Q: What does DD-r2SCAN + one-dimensional multiphonon theory with HSE06 coupling give for a zinc vacancy defect in ZnSe (zinc selenide) (spin-polarized, total moment 1 μB at charge state +1 and 0 μB at charge state 0) (remark: the same atoms are lower as another defect; from an extrapolated curve; near or past the s-wave limit, so it only shows fast capture; such values missed their lab check badly, and real capture can be far faster)?
A: The direct MPE hole capture cross section at room temperature (initial charge 0) is 1.4e-13 cm².

Q: What does DD-r2SCAN + one-dimensional multiphonon theory with HSE06 coupling give for the titanium-vacancy pair (Ti_Si–Vac_Si) in 4H-silicon carbide (Si(h) and Si(k) sites, total magnetization 2 μ_B (q = -2) and 1 μ_B (q = -3)) (remark: from an extrapolated curve; such values missed their lab check badly, and real capture can be far faster)?
A: The direct multiphonon electron capture cross-section at room temperature, charge state -2 is 3.8e-20 cm².